a-Hf2Si2O5N2, reaction Hf-N + NH3 → Hf-NH2 + H-N of one molecule with one Hf-N bond, at one 2.01 Å bond picked for a low transition state and for a low product, with the attacked Hf bonded to 4 O and 2 N, and the leaving N to 2 Si and 1 Hf at angles of 121° and 138° to the bond, at the transition state by r2SCAN+rVV10 (remark: a learned potential made the glass; other bonds change too; the attacked bond doesn't fully break; a higher saddle may lie on the way) => Bader atomic charge Q of the attacked hafnium centre 2.60 e, Bader effective charge of the departing N atom -1.97 e, net Bader charge on the reacting molecule's N -1.40 e, net Bader charge on the transferring H 0.44 e